DFT results

| crystal | case | method | remark | result |
|---|---|---|---|---|
| unsupported 6-cation-layer (100) slab cleaved from ferroelectric o-ZrO<sub>2</sub> (Pca21) | polar axis along c, 1×2 supercell, clean surfaces, 1 Sr substituting for Zr in the outermost cation layer, 1 O vacancy, both per 51 Å² supercell | PBEsol on r2SCAN+rVV10 geometries | not checked against measurements | doping reaction energy (reactant: rock-salt SrO, by-product: monoclinic ZrO<sub>2</sub>) -0.750 eV per Sr; change in E<sub>vac</sub>(dopant side) − E<sub>vac</sub>(far side) due to doping -1.17 eV |
| a free-standing (100) film of 6 cation layers cut from polar orthorhombic (Pca21) Hf0.5Zr0.5O2 | polar axis c, Hf and Zr in alternate planes, 1×2 cell, bare, doped with 1 Sr for Hf and 1 O vacancy per 51 Å² cell, dopants in the second cation layer at the face with the lower vacuum level before doping | r2SCAN on r2SCAN+rVV10 geometries | not checked against measurements; includes a lasting rearrangement of the host | doping reaction energy (reactant: rock-salt SrO, by-product: monoclinic HfO<sub>2</sub>) 0.616 eV per Sr; change in the vacuum-level step ΔE<sub>vac</sub> due to doping (high-E<sub>vac</sub> minus low-E<sub>vac</sub> surface, labeled before doping) 0.33 eV |